Calculated properties

α-cristobalite SiO₂(101) with a single-silanol density of 4.9 nm⁻², reaction O-H* + SiMe3(NHSiMe3) + MeNH2 → O-SiMe3* + SiMe3(NH2) + MeNH2 (first ligand exchange), A_cell = 1.63 nm²; r2SCAN+rVV10 (remark: the saddle covers only a later part of the step); zero-point energy correction to the activation barrier from the adsorbed state: 0.03 eV; ΔZPE (separated reactants → transition state): 0.06 eV
(2×1)-reconstructed Ge(100) surface with each dimer atom capped by a single H, etch step (*Ge)Ge(OH)3 + H2O(g) + NH3(g) → *GeH + Ge(OH)4(g) + NH3(g) (H2O breaking the last Ge-Ge back bond, with NH3 as the proton's relay; once the site has reacted with 2 H2O), A_cell = 1.28 nm²; r2SCAN+rVV10; ZPE correction to the activation energy from the adsorbed state: -0.17 eV; ΔZPE (separated reactants → TS): 0.03 eV; ΔE_ZPE (coadsorption of both molecules, before reaction): 0.20 eV